crystal; symmetry; system; theory; remark; result; experimental value
hexagonal Sc5Ge3; P63/mcm; -; r2SCAN; -; "shear modulus G 73 GPa; E-modulus 172 GPa"; -
tetragonal CuAg5(110) slab; P4/mmm; -; r2SCAN; -; vacuum work function 4.26 eV; -
α-Ti3SiC2; -; isolated As impurity; r2SCAN; -; "solution energy of As on the C site 1.74 eV; C-site substitutional solution enthalpy of As at solute saturation 2.86 eV; As_C defect relaxation volume ΔV_rel 12.9 Å3"; -
cubic Mg6SiO8; Fm-3m; -; r2SCAN; -; "mass per unit volume 3.50 g/cm³; ΔE vs. competing phases 45 meV/atom; cohesive energy of the solid 5.49 eV/atom"; -
triclinic Cs24Cr7WO28; P1; -; HSE06; -; "mass per unit volume 4.83 g/cm³; ΔE vs. competing phases 28 meV/atom"; -
monoclinic Y2NbC2; C2/c; -; r2SCAN; -; formation enthalpy -0.54 eV/atom; -
triclinic Be15CdSi16As16P16; P1; -; r2SCANh; -; formation enthalpy -0.37 eV/atom; -
rhombohedral HgPb4(01-12) slab; R-3m; -; r2SCAN; -; specific surface energy 0.33 J/m2; -
hexagonal Zn2InGaO5; P63/mmc; -; r2SCAN; -; "mass per unit volume 6.22 g/cm³; ΔE vs. competing phases 16 meV/atom; cohesive energy of the solid 4.31 eV/atom"; -
tetragonal Ta2NbB2(100) slab; P4/mbm; -; r2SCAN; -; specific surface energy 3.41 J/m2; -
orthorhombic CaV2O5; Pmmn; -; HSE06; -; formation enthalpy -2.87 eV/atom; -
orthorhombic MgV2O6; Pnma; -; r2SCAN; -; net magnetic moment μ 0.00 μB/atom; -
tetragonal FeCuSb; P4/nmm; -; r2SCAN; -; formation enthalpy 0.04 eV/atom; -
orthorhombic ScPt2Si(110) slab; Pnma; -; the study of adsorption in HSE06+D4 (starting from r2SCAN's structures); -; "H adsorption energy (HSE06+D4) -0.88 eV; HSE06-D4 adsorption energy of CO -1.87 eV; HSE06+D4 adsorption energy difference ΔE_H* − ΔE_CO* 0.99 eV"; -
triclinic Zr7Ta8CrC16; P-1; -; r2SCAN; -; net magnetic moment μ 0.00 μB/atom; -
AuAsI; P-1; -; HSE06; -; theoretical band gap 1.14 eV; -
monoclinic Pd5B(010) slab; P21/c; -; RPBE; on (010), next to B and Pd; "dissociation barrier of adsorbed O2 (RPBE) 0.28 eV; RPBE dissociative adsorption energy of O2 (adjacent fragments) -2.28 eV"; -
orthorhombic TlAgTe(101) slab; Pnma; -; r2SCAN+rVV10; -; specific surface energy 0.43 J/m2; -
trigonal Zn35VO36; P3m1; -; r2SCAN; -; bulk elastic modulus 148 GPa; -
cubic NpPd3; Pm-3m; -; r2SCAN; -; "mass per unit volume 13.15 g/cm³; ΔE vs. competing phases 9 meV/atom; cohesive energy of the solid 4.89 eV/atom; total DOS at the Fermi energy 0.41 per eV per atom"; -
tetragonal Cs2YbCl4; I4/mmm; -; r2SCAN+rVV10; -; atomic volume 34.7 Å³/atom; -
monoclinic Na2In2SiS6(201) slab; Cc; -; r2SCAN; perhaps lowered by a distortion; specific surface energy 0.42 J/m2; -
VBO4; I-4; -; HSE06; -; theoretical band gap 4.50 eV; -
Sc3GeSe2; Immm; (001) surface; r2SCAN; -; specific surface energy 0.87 J/m2; -
cubic BePd3P16F48; F-43m; -; r2SCAN; -; formation enthalpy -2.37 eV/atom; -
orthorhombic La3CoO7; Cmcm; -; r2SCAN; -; bulk elastic modulus 117 GPa; -
rhombohedral Au4BiP10; R3m; -; r2SCAN; -; "mass per unit volume 7.07 g/cm³; ΔE vs. competing phases 24 meV/atom; cohesive energy of the solid 3.41 eV/atom; total DOS at the Fermi energy 0.21 per eV per atom"; -
monoclinic Ga2Si2O7; C2/c; -; r2SCAN; -; "self-trapped hole level depth 2.38 eV; hole self-trapping energy 0.95 eV"; -
cubic Fe2O3; Ia-3; -; r2SCAN; -; "mass per unit volume 5.15 g/cm³; ΔE vs. competing phases 61 meV/atom; cohesive energy of the solid 5.20 eV/atom"; "Fe2O3 (R-3c): cohesive energy = 4.9838 eV per atom (standard enthalpy of atomisation at 298 K); Fe2O3 (hematite, R-3c): density = 5.25 g/cm³"
orthorhombic TaRhAl; Pnma; -; r2SCAN; -; atomic volume 15.5 Å³/atom; -
orthorhombic Gd2HfO5; Cmcm; ion: Li, by: interstitial, directions: 1; HSE06 (on a learned potential's structures, which DFT didn't relax again where its forces were small, with any size correction from that potential's own relaxations, and in HSE06's lattice); -; HSE06 diffusion barrier for interstitial lithium along the most favourable path 0.905 eV; -
orthorhombic Bi2SeS2; Pnma; -; HSE06; -; atomic volume 28.0 Å³/atom; -